DFT results

| Compound | Symmetry | Case | Theory | Result |
|---|---|---|---|---|
| BiMgSbO6 | P4_2nm | - | G₀W₀@r2SCAN | calculated direct–fundamental quasiparticle gap difference (G₀W₀, electron–hole interaction neglected) 0.00 eV |
| tetragonal lithium lutetium fluoride | - | (112) slab | r²SCAN | ΔE_ads(CO) with the XC functional of this run -0.33 eV |
| GaAl2Se3 | C2/c | neutral point defect V_Se, selenium-rich environment | r2SCAN+D4 | defect formation energy 3.55 eV |
| LiY3Pd2 | Fd-3m | - | r²SCAN | crystallographic density D_x 6.11 g/cm³; energy relative to competing phases 99 meV per atom; atomization energy per atom 4.22 eV per atom; DOS(E_F) 0.60 per eV per atom |